Formula; Space group; System; Functional; Remark; Result
TiMo3CN3; P3m1; +1.6% biaxial strain in the (0001) plane; r2SCAN meta-GGA; -; "DOS within ~0.2 eV of EF 0.337 states/eV per atom; energy difference ΔE with respect to the unstrained lattice 10.94 meV/atom; average in-plane stress (σxx + σyy)/2 (tensile > 0) 10.69 GPa"
ordered Ge0.5Si5.5C; R3m, no. 160; (0001) in-plane biaxial strain of +1.2%; TPSS; -; DOS within ~0.4 eV of EF 0.093 states/eV per atom
ordered W0.5Mo0.5; R-3m, no. 166; -; r2SCAN+SOC; doubtful: the k-mesh, or the interpolation on it, may be too coarse; "DOS within ~0.2 eV of EF 0.695 states/eV per atom; mean Fermi speed 6.712 10⁵ m/s"
gamma-InSe; R3m; -2% uniaxial strain along [11-20]; PBE+D3; -; "energy difference ΔE with respect to the unstrained lattice 2.094 meV/atom; uniaxial stress σ (positive in tension) -1.127 GPa"
ordered Si0.5Sn0.5; I-4m2, no. 119; -; DFT (PBEsol); -; ΔHf 0.27 eV atom⁻¹
ordered Ta0.5Nb0.5C; Pmm2, no. 25; -; PET-OMat-S (machine-learned potential); without LO-TO splitting; highest optical phonon frequency at Γ 553 1/cm
ordered Zr0.2Ti0.8N; I4/m, no. 87; under uniaxial strain of +2.4% in the [100] direction, other dimensions fixed; PET-MAD-S 1.6 (machine-learned potential); -; "energy difference ΔE with respect to the unstrained lattice 7.990 meV/atom; uniaxial stress σ (positive in tension) 10.32 GPa"
copper(I) gallium oxide; P3m1, no. 156; -; r2SCAN meta-GGA; -; net spin moment 0.06 μB per atom